Within PBE, 3C-SiC (F-43m) is found to have a lattice constant a of 4.386 Å, a calculated density of 3.156 g/cm3, an average nearest-neighbor distance of 1.899 Å and a mean bond length at the Si site for 4-fold coordination of 1.899 Å. In experiments on it, a = 4.36 Å (β (cubic)) and the density is 3.2 g/cm³ (β, powder).